* monoclinic ZrO<sub>2</sub>, magnesium–niobium complex (Mg<sub>Zr</sub>–Nb<sub>Zr</sub>), charge -2, spin 1/2, about C1 symmetry, nucleus: Zr with 7 O at 2.06 to 2.28 Å, 3.44 Å from the atom with the most spin: PBEsol on HSE06 geometries (remark: hardly checked against measurements for such a metal; the isotropic part lacks core polarization) ⁹¹Zr anisotropic hyperfine coupling constant b (A∥ = a + 2b) 0.69 MHz